hydrogen interstitial (H_i) in amorphous Ga-Zn oxide with Ga:Zn = 2:1, realization no. 3 of the 168-atom cell by HISS + transition-state theory with r2SCAN prefactors (remark: a learned potential made the glass; the activation energy is too high, to judge by measurements) => log10(D [cm²/s]) (q = +1, T = 100 °C) -21.1, log10(D [cm²/s]) (q = +1, T = 200 °C) -17.0, log10(D [cm²/s]) (q = +1, T = 300 °C) -14.3, log10(D [cm²/s]) (q = +1, T = 400 °C) -12.3
Si0.5Ge0.5(100)(2×1) with one H per dimer atom, etch step F2(g) → F (on a further Si and a further Ge) + F (on its neighbour Si), with the surface's Si-Ge parted (the first reaction of F2 near the Ge-Si dimer bond of (*Ge)2(*SiH)GeH), cell area 1.22 nm² by r2SCAN+rVV10 (remark: this method missed its lab check on barriers; another bond may react more easily; no saddle was found; one random arrangement of the alloy) => ETS − EIS 0.00 eV
the second transition state in the aqueous cleavage of the In-P bond of In(OH)2(H2O)-PH2 (a cluster model of InP) by HBr, 3 further explicit waters, etchant at 1 mol/L, its parts already together, a path on which the metal first binds the new group; at this point: In-O forms, In-P breaks and H transfer by B3LYP-D4/C-PCM => In(central)–P(leaving) bond length 3.496 angstrom, magnitude of the imaginary wavenumber 119 cm^-1, internuclear distance of the nascent In–O bond 2.229 angstrom, angle between the forming bond and the leaving-group bond 62 deg
unmodified tungsten (110), ordered monolayer of the phosphonic acid C10H6F17O3P (R-PO(OH)2 → RPO3H* + ½ H2, R = 1H,1H,2H,2H-perfluorodecyl), grafting density 2.36 molecules/nm², 1 per simulation cell by rev-vdW-DF2 (remark: not checked against measurements) => SAM formation energy per molecule vs the unfunctionalized surface and gas-phase precursor (negative if exothermic) -3.15 eV, reaction energy per unit area relative to the uncoated surface and gas-phase molecules (negative = favorable) -7.4 eV/nm², Φ_bare 5.05 eV
amorphous Al2O3 with 7.2 OH per nm², reaction [C4H9O3P]H* + Hf(NMe2)4 → [C4H9O3P]Hf(NMe2)3* + HNMe2 (Hf(NMe2)4 = tetrakis(dimethylamido)hafnium) at a full inhibitor layer of butylphosphonic acid (bound by BuPO3H2 + OH* → PC4H10O3* + H2O; 5.4 per nm²), 1.11 nm² cell by r2SCAN+rVV10 (remark: not checked against measurements; a chelated product may be lower; a product has no bond to the surface, and might desorb; one patch of a glass that a learned potential made; other bonds change too; the reference layer relaxed to a lower form; the slab has a lower form) => final-state energy with products adsorbed, relative to reactants at infinite separation -1.01 eV, overall reaction energy, separated reactants to separated products -0.26 eV
hydroxylated monoclinic HfO2(-111), with 2.3 terminal OH and 2.3 bridging OH per nm², C atom (in C6H18HfN3; bonded to 3 H and N; one of 6 alike) of the adsorbed product of the step O-H* + HfCp(NMe2)3 → O-Hf(NMe2)3* + CpH, coverage 0.76 per nm² by HSE06 ΔSCF on r2SCAN+rVV10 geometries (remark: its lab check passed, but had no case like this; the product may have lower forms) => C 1s binding energy (referenced to the vacuum level of the adsorbate-free surface, calibrated to one measured line) 290.77 eV
HfO2:Ca (Pca2₁, 3.12% cation-site substitution, 1.56% of O sites vacant for charge balance), ε = -3% (biaxial), (111) film, Hf31CaO63 SQS supercell, uniform P reversal along the tetragonal-mediated path by r2SCAN+rVV10 (remark: this method missed its lab check; the tetragonal structure is no minimum here, so the path may pass by others; real films switch at far lower fields) => theoretical intrinsic coercivity from the steepest slope of the polarization-reversal path, forward 13.5 MV/cm, intrinsic coercive field from the maximum slope of the switching path, backward 13.3 MV/cm
hcp Co (P6_3/mmc), Mo–vacancy pair moving on the Co sublattice, path: the lowest for long-range travel by RPBE (remark: a rival form or path lies close; this method missed its lab check) => energy barrier to migration with the cell volume changed hydrostatically by -1.5% 0.943 eV, energy barrier to migration with the cell volume changed hydrostatically by +1.5% 0.853 eV, migration energy at -2% biaxial strain in the (001) plane 0.950 eV, migration energy at +2% biaxial strain in the (001) plane 0.825 eV, diffusion barrier for the most favourable orientation under uniaxial [100] loading, strain -1% 0.864 eV, diffusion barrier for the most favourable orientation under uniaxial [100] loading, strain +1% 0.861 eV
the reaction MoOI2* → MoOI* + I* on Mo(111) by RPBE//rev-vdW-DF2 (remark: a bond is so stretched that an adsorbate may be little more than its pieces) => Ea from the adsorbed reactant 0.00 eV
O-vacancy defect in an a-In-Ga-O film composition of In:Ga = 1:2 (atomic), realization no. 5 of the 180-atom cell by HSE06 (relaxed in HSE06) (remark: a learned potential made the glass; not checked against measurements; the RPA puts such levels lower in energy) => trap depth below EC of the (+2/0) level, with the energetically preferred site taken for each charge -0.14 eV
Sc3Ni2Si3 (Cmcm), r2SCAN structure, axes a < b < c by HSE06 => ballistic conductance per unit area across the (111) plane 0.288 ×10¹⁵ S/m²
gas-phase reaction V(NMe2)4 + NH3 → V(NH2)(NMe2)3 + HNMe2 by ωB97M(2)//PBE0-D3(BJ) (remark: not checked against measurements) => ΔH(298 K) of reaction 21.8 kJ/mol
the aqueous conversion of [Cu(CH3S)(H2O)2] (distorted T-shaped, singlet, ligand bound by 1 thiol S) to [Cu(CH3S)(H2O)] (linear, singlet, ligand bound by 1 thiol S), balanced by liquid water; ligand, in any protonation state: methanethiolate by PBE0-D3(BJ)/SMD//B3LYP-D4 with no outer waters (remark: not checked against measurements) => standard ΔG at 25 °C -8.6 kJ/mol
AlNi (Pm-3m), O trapped at a vacancy of Al, 4 Al and 1 Ni neighbouring O, after migration of one Ni from its own sublattice to that of Al by r2SCAN => minimum O-Al distance 1.95 angstrom, minimum O-Ni distance 1.96 angstrom, distance from O to the nearest ideal Ni lattice site (vacant) 1.19 angstrom
Sc-doped rutile TiO2 with 2 Sc replacing Ti and 1 O vacancy per 8 formula units, pseudomorphic (110) film on SnO2, lowest-energy arrangement identified, monoclinic Cm by HSE06 on r2SCAN+rVV10 geometries (remark: not checked against measurements; for one orientation of the dopants) => calculated band gap 3.76 eV
anatase (TiO2)_8 containing 5 substitutional Hf at Ti positions, SQS, no configurational averaging, zero stress, space group: P2, axes: ideal anatase cell, a ≤ b by PBEsol (remark: not checked against measurements) => a 3.900 angstrom, b 3.900 angstrom, lattice constant c 10.221 angstrom, volume per formula unit 38.86 Å³, maximum lattice angle deviation from 90° 0.2 deg